With HSE06-D3(BJ)//r2SCAN+rVV10, we obtain for the reaction O-H* + Si2Cl6 → O-Si(SiCl3)Cl2* + HCl (first ligand exchange; SiCl3 = trichlorosilyl) on α-quartz SiO2(0001) with 9.7 geminal silanols per nm² (1.44 nm² cell) (remark: not checked against measurements) a precursor-state adsorption energy before reaction (negative = bound) of -0.58 eV, an energy of the separated products relative to the separated reactants of -0.27 eV, a reaction energy for the lowest-energy site found, between separated reactants and separated products of -0.41 eV, a reaction energy from separated reactants to adsorbed products, before desorption of -0.61 eV and an energy needed to release the adsorbed product into the gas phase of 0.33 eV.
With HSE06-D3(BJ)//r2SCAN+rVV10, we obtain for the etch step SF4(g) → F (on 1 Ge) + SF3 (on 1 Ge) (SF4 breaking its S-F bond) on bare Ge(111), with adatoms and rest atoms (2×2) (periodic slab with a lateral area of 1.66 nm²) (remark: not checked against measurements) an adsorption energy of the pre-reaction complex (negative if exothermic) of -0.37 eV and an energy of the product state with respect to the non-interacting reactants of -2.21 eV.
With r2SCAN+rVV10, we obtain for the etch step (*O)(*Si)(*SiCl)SiCl + Cl(g) → (*O)(*SiCl)SiCl2 + *Si• (Cl• breaking the Si-Si back bond; O inserted in one of its back bonds) on Si(100)-(2×1), with one Cl on each dimer atom (1.18 nm² cell) (remark: not checked against measurements; without the halogen atom's spin-orbit coupling) an adsorption energy of the unreacted molecule (negative = exothermic) of -0.27 eV and a reaction energy ΔE_r from the isolated reactants to the product of -2.10 eV.
With rev-vdW-DF2//r2SCAN+rVV10, we obtain for the reaction N-H* + SiMe4 → N-SiMe3* + CH4 (first ligand exchange) on β-Si3N4(0001) (NH2: 6.0/nm², NH: 6.0/nm²) (periodic cell with a 1.50 nm² cross section) (remark: not checked against measurements) an energy of adsorption of the unreacted species (exothermic taken as negative) of -0.39 eV, a reaction energy with reactants and products at infinite separation of -0.90 eV, a reaction energy from isolated reactants to adsorbed products (before desorption) of -1.03 eV and an energy change on desorption of the product molecule (adsorbed → gas) of 0.13 eV.